Computed values

[DFT-r2SCAN] H-decorated V_Si near the HfO2/Si(001) interface, 3.1 Å into the Si from interface 1, the upper (001) face of Si against HfO2 (remark: one site in one model; includes a wider rearrangement of the stack; its rebonding leaves an atom further out short of a bond; the passivant doesn't stay bonded at the defect; its depth differs with its charge; not checked against measurements): binding energy (positive if bound) relative to a free H atom (Fermi level at the VBM of Si) = 3.04 eV
[r2SCAN with half a core hole] gallium zinc oxide (amorphous, 5 Ga per 1 Zn), O atom (of a hydroxyl; neighbours Ga at 1.87 Å (which has 4 O), Ga at 1.91 Å (4 O); H at 1.009 Å; 1.01 Å from the defect) at interstitial H (charge +1; as a hydroxyl; nearest metals Ga at 2.4 Å, Ga at 2.5 Å, Ga at 2.5 Å, Zn at 3.0 Å and Ga at 3.1 Å), 1 eV broadening, energy scale calibrated to ZnO's measured peak (remark: not checked against measurements; a learned potential made the glass): peak cross-section of the O K-edge absorption (1st of 2 peaks) = 1.11 Mb, peak cross-section of the O K-edge absorption (2nd of 2 peaks) = 1.80 Mb
[transition-state theory on PBEsol with r2SCAN+rVV10's prefactor] a single Re adatom on Pt(111) (remark: the same calculation in r2SCAN+rVV10 missed its lab check on barriers; the prefactor is assumed, and may be tenfold off): rate per path of exchange with a surface atom (25 °C) = 1.5e-05 s⁻¹, rate per path of exchange with a surface atom (100 °C) = 0.050 s⁻¹, rate per path of exchange with a surface atom (250 °C) = 520 s⁻¹, rate per path of exchange with a surface atom (400 °C) = 89000 s⁻¹
[DFT-r2SCAN] indium zinc oxide (amorphous, 1 In per 5 Zn), Zn atom (bonded to 4 O; 2.22 Å from the defect) at an O vacancy (charge +2; the missing O was bonded to 2 In and 2 Zn; nearest metals In at 2.2 Å, Zn at 2.2 Å, In at 2.4 Å, Zn at 2.5 Å and Zn at 3.2 Å) (remark: not checked against measurements; a learned potential made the glass; the structure isn't a minimum in HSE06; without the cell's charged background, about 0.2 eV higher per unit of positive charge; with the core hole its sign may differ): initial-state Zn 1s binding-energy shift (relative to its element's mean in the defect-free film) = 0.27 eV, initial-state Zn 1s binding-energy shift (relative to the same atom without the defect) = 0.31 eV
[DFT-r2SCAN] CoSi in P213, free-standing 0.76 nm thick (111) film, 12 atomic layers, unlike faces with the top one Co-terminated and cut 0.71 Å above the next Si layer, with 3 H atoms/nm² adsorbed in an ordered layer on the top face, 300 K, current along [10-1] (remark: not checked against measurements; magnetic here, unlike the bulk, perhaps spuriously; functionals differ widely on its moments; very sensitive to the Fermi level): ballistic conductance per width (Fermi level shifted by -0.2 eV) = 1.72 G₀/nm, ballistic conductance per width (Fermi level shifted by -0.1 eV) = 1.43 G₀/nm, ballistic conductance per width (Fermi level shifted by +0.1 eV) = 0.754 G₀/nm, ballistic conductance per width (Fermi level shifted by +0.2 eV) = 2.02 G₀/nm
[DD-r2SCAN + one-dimensional multiphonon theory with HSE06 coupling] Si (elemental silicon), Sn(Si)-N(i) associate, net spin 0 μB at charge +1 and 1 μB at charge 0 (remark: other routes probably dominate; such values missed their lab check badly, and real capture can be far faster): direct multiphonon capture cross-section at 300 K (hole capture at charge 0) = 2.7e-21 cm²
[harmonic transition-state theory on rev-vdW-DF2] reaction Rh(CH2CHCH2)(CO)* → Rh(CH2CHCH2)* + CO* on Si-terminated MnP-type RhSi(011) (axes b < a < c) precovered with 6.3 Cl per nm², 1.58 nm² cell (remark: this method missed its lab check on clean surfaces' barriers; the barrier may be far too high, as the path may not begin at the reactant's lowest pose): log10 of the forward rate constant in s⁻¹ (200 °C) = 2.7, log10 of the forward rate constant in s⁻¹ (300 °C) = 4.5, log10 of the forward rate constant in s⁻¹ (400 °C) = 5.8, log10 of the backward rate constant in s⁻¹ (300 °C, per site at unit coverages) = 2.5
[DFT-r2SCAN] amorphous In-Ga oxide (In:Ga = 2:1), O atom (bonded to 3 In and 1 Ga; 2.92 Å from the defect) at interstitial H (charge -1; as H on metal; nearest metals In at 1.8 Å, Ga at 2.5 Å, Ga at 2.8 Å, Ga at 2.9 Å and Ga at 3.0 Å) (remark: not checked against measurements; a learned potential made the glass; usually not the lowest form at this charge; includes a lasting rearrangement of the glass; without the cell's charged background, about 0.2 eV higher per unit of positive charge; with the core hole its sign may differ): initial-state O 1s binding-energy shift (relative to its element's mean in the defect-free film) = 0.40 eV, initial-state O 1s binding-energy shift (relative to the same atom without the defect) = 0.33 eV
[ωB97M-V/SMD//B3LYP-D4] second intermediate in the aqueous oxidation of the Si-Si bond of Si(SiH3)F2-SiH3 (a cluster model of silicon) by HO2⁻, 6 further explicit waters, etchant at 1 mol/L, multistep oxidation; at this point: adduct: Si-Si Wiberg bond order (bond to the leaving group) = 0.89, intrinsic atomic orbital charge on the central Si = 1.18 e, intrinsic atomic orbital charge on the leaving Si = 0.30 e, Si-O Wiberg bond order (new bond) = 0.51
[harmonic transition-state theory on r2SCAN+rVV10//rev-vdW-DF2] dissociation of adsorbed CH3CH2I into adsorbed CH3CHI and H on F-precovered Ir(111) (11.6 F atoms per nm²), 1.03 nm² cell (remark: the same calculation in rev-vdW-DF2 missed its lab check on clean surfaces' barriers): log10 of the forward rate constant in s⁻¹ (200 °C) = 5.4, log10 of the forward rate constant in s⁻¹ (300 °C) = 6.5, log10 of the forward rate constant in s⁻¹ (400 °C) = 7.3, log10 of the backward rate constant in s⁻¹ (300 °C, per site at unit coverages) = 4.2
[DFT-HSE06] cubic scandium(III) oxide in Ia-3, No. 206, In interstitial migration, path: the lowest for long-range travel, charge +1 (remark: a rival form or path lies close; not checked against measurements): migration volume (positive if pressure raises the barrier) = 9.2 Å³, slope of the migration barrier with tensile biaxial strain in the (001) plane (minimum over orientations) = -126 meV/%, slope of the migration barrier with tensile biaxial strain in the (001) plane (maximum over orientations) = -109 meV/%, slope of the migration barrier with tensile strain under uniaxial stress along [110] (minimum over orientations) = -91 meV/%, slope of the migration barrier with tensile strain under uniaxial stress along [110] (maximum over orientations) = -5 meV/%
[DFT-r2SCAN] a-InGaZnO (In:Ga:Zn = 1:4:1), O atom (bonded to 1 In and 2 Ga; 2.87 Å from the defect) at interstitial H (charge +1; as a hydroxyl; nearest metals Ga at 2.4 Å, In at 2.8 Å, Ga at 2.8 Å, Ga at 3.0 Å and In at 3.1 Å) (remark: such values missed their lab check; a learned potential made the glass): quadrupole coupling C_Q of ¹⁷O = 5.45 MHz, field-gradient asymmetry η = 0.15
[r2SCAN+rVV10] α-cristobalite SiO2(101) with 4.9 single silanols per nm², band of the rock of CH3 bonded to N (the 3rd highest in wavenumber of 3 such; 2 modes per cell) at the reacting site before the step O-Hf(C5H5)(NMe2)(OH)* + H2O → O-Hf(C5H5)(OH)2* + HNMe2 (earlier: HfCp(NMe2)3 binds at O-H and loses NMe2 as HNMe2, then H2O replaces the grafted group's NMe2 with OH, releasing HNMe2), 1.6 nm² cell: share of the named motion in the band = 78 %
[DFT-HSE06] diamond-cubic Ge in Fd-3m, Bi on Ge's site next to a vacancy of Ge, in its lowest form at each charge (remark: it may have changed its form): change in formation energy at -1% strain under uniaxial stress along [110] in the most favourable orientation (charge 0) = -116 meV
[G0W0@ωB97X-D3(BJ)//ωB97X-D3(BJ)] gaseous GeHFCl2, name: dichlorofluorogermane (remark: not checked against measurements): binding energy of occupied level 9 (counted from the highest, with levels of like energy grouped) = 25.5 eV, binding energy of occupied level 10 (counted from the highest, with levels of like energy grouped) = 26.2 eV, binding energy of occupied level 11 (counted from the highest, with levels of like energy grouped) = 36.7 eV
[ωB97M-V//r2SCAN+rVV10] fluorinated (-111) surface of monoclinic ZrO2 with 18.0 F atoms per nm², reaction Zr* + 4 F* + HCl(g) → Zr vacancy + ZrF3Cl(g) + HF(g) at a top Zr atom (originally bonded to 6 F; already out on the surface, 6.4 Å from its lattice site), in a rebuilt form of the surface, 1.33 nm² cell (remark: r2SCAN+rVV10 missed its lab check on which materials etch; the surface has many rebuilt forms, and lower ones may exist; the surface is metastable, as it has a lower form): overall reaction energy per atom removed = 2.75 eV